Computed values

At the vdW-DF-cx level, intermetallic NiCu3Al2 (P-3m1, no. 164) (remark: without LO-TO splitting) shows a highest optical phonon frequency at Γ of 332 cm^-1. At the MACE-MPA-0 (machine-learned potential) level, intermetallic YPd6Al (P4/mmm, no. 123) (remark: without LO-TO splitting) shows a highest optical phonon frequency at Γ of 229 cm^-1. According to DFT-r2SCAN, Cs2MoOF5 (I4mm, no. 107) (remark: without LO-TO splitting) has a highest optical phonon frequency at Γ of 954 cm^-1. At the DFT-PBEsol level, RbMgSbCl6 (P312) (remark: without LO-TO splitting) shows a highest optical phonon frequency at Γ of 294 cm^-1. According to DFT-PBEsol, lutetium platinum oxide (Lu2PtO2) (I4/mmm, no. 139) (remark: without LO-TO splitting) has a highest optical phonon frequency at Γ of 603 cm^-1. In experiments on PbSe (Fm-3m), the zone-centre TO phonon is 44 cm⁻¹ (300 K). According to DFT (LDA), rock-salt lead selenide (Fm-3m, no. 225) (remark: without LO-TO splitting) has a highest optical phonon frequency at Γ of 65 cm^-1. According to DFT-PBEsol, intermetallic BaTi2Ir2 (I4/mmm, no. 139) (remark: without LO-TO splitting) has a highest optical phonon frequency at Γ of 290 cm^-1. According to HSEsol, SrPbCdO2Br2 (Cm, no. 8) (remark: without LO-TO splitting) has a highest optical phonon frequency at Γ of 528 cm^-1. At the DFT-PBEsol level, Hf2CSi (Pmn21, no. 31) (remark: without LO-TO splitting) shows a highest optical phonon frequency at Γ of 583 cm^-1. At the MACE-MPA-0 (machine-learned potential) level, K2HfRuO6 (Fm-3m) (remark: without LO-TO splitting) shows a highest optical phonon frequency at Γ of 791 cm^-1. According to r2SCAN+D3(BJ), C3IN (P21/m, no. 11) (remark: without LO-TO splitting) has a highest optical phonon frequency at Γ of 2290 cm^-1. According to DFT-HSE06, intermetallic Ti4Al3 (P6/mmm, no. 191) (+3% shear deformation between [1-100] and [0001]) (remark: without LO-TO splitting) has a highest optical phonon frequency at Γ of 502 cm^-1. At the SevenNet-l3i5 (machine-learned potential) level, Nb2SiSb3 (P-4m2, no. 115) (remark: without LO-TO splitting) shows a highest optical phonon frequency at Γ of 290 cm^-1. At the PET-OMat-S (machine-learned potential) level, W2MoSiC4 (P3m1) (remark: without LO-TO splitting) shows a highest optical phonon frequency at Γ of 716 cm^-1. According to DFT-PBEsol, InGaAsSb (P3m1) (remark: without LO-TO splitting) has a highest optical phonon frequency at Γ of 217 cm^-1. At the DFT-HSE06 level, intermetallic La3Hg2 (I4/mmm, no. 139) (remark: without LO-TO splitting) shows a highest optical phonon frequency at Γ of 94 cm^-1. According to MACE-MPA-0+D3(BJ) (machine-learned potential), AlPSiS (P3m1) (remark: without LO-TO splitting) has a highest optical phonon frequency at Γ of 444 cm^-1. According to PET-OMAD-S (machine-learned potential), Hf2MoPd (Fm-3m) (remark: without LO-TO splitting) has a highest optical phonon frequency at Γ of 181 cm^-1. At the DFT-PBEsol level, SrCa4CdSe6 (C2/m) (-3.6% biaxial strain in the (010) plane) (remark: without LO-TO splitting) shows a highest optical phonon frequency at Γ of 247 cm^-1. At the DFT-PBEsol level, half-Heusler TaFeSb (F-43m, no. 216) (remark: without LO-TO splitting) shows a highest optical phonon frequency at Γ of 278 cm^-1. At the DFT-HSE06 level, intermetallic Ba2HgCu (R3m, no. 160) (remark: without LO-TO splitting) shows a highest optical phonon frequency at Γ of 123 cm^-1. At the HSE06+D3 level, AgBS2 (C2/c, no. 15) (-3% (001) biaxial strain, out-of-plane dimension fixed) (remark: without LO-TO splitting) shows a highest optical phonon frequency at Γ of 866 cm^-1. According to DFT-HSE06, lutetium copper oxide (LuCuO2) (R-3m, no. 166) (+2% (10-10) biaxial strain, out-of-plane dimension fixed) (remark: without LO-TO splitting) has a highest optical phonon frequency at Γ of 641 cm^-1. At the PET-OMAD-S (machine-learned potential) level, AgIn2Ga (Cm) (remark: without LO-TO splitting) shows a highest optical phonon frequency at Γ of 176 cm^-1. According to DFT-PBEsol, MgScNO (Pmma, no. 51) (remark: without LO-TO splitting) has a highest optical phonon frequency at Γ of 573 cm^-1. According to DFT-r2SCAN, NaFeO6I (P312, no. 149) (remark: without LO-TO splitting) has a highest optical phonon frequency at Γ of 714 cm^-1. At the HISS level, tetrataenite (NiFe) (+3.6% shear deformation between [001] and [100]) (remark: without LO-TO splitting) shows a highest optical phonon frequency at Γ of 287 cm^-1. According to PET-OMat-S (machine-learned potential), LaRuRh (Imma) (remark: without LO-TO splitting) has a highest optical phonon frequency at Γ of 226 cm^-1. At the DFT-r2SCAN level, BaMn2PAs (I4mm, no. 107) (remark: doubtful; without LO-TO splitting) shows a highest optical phonon frequency at Γ of 350 cm^-1. At the PET-OMAD-S+D3(BJ) (machine-learned potential) level, Cs2TlCl3 (Immm) (+1.5% biaxial strain in the (001) plane, other dimensions held) (remark: without LO-TO splitting) shows a highest optical phonon frequency at Γ of 131 cm^-1. At the PET-OMat-S (machine-learned potential) level, silver zinc tin telluride (Ag2ZnSnTe4) (I-4, no. 82) (biaxially strained by +1.5% in the (001) plane) (remark: without LO-TO splitting) shows a highest optical phonon frequency at Γ of 165 cm^-1. According to DFT-PBEsol, Zn3PI3 (Pm, no. 6) (remark: without LO-TO splitting) has a highest optical phonon frequency at Γ of 383 cm^-1.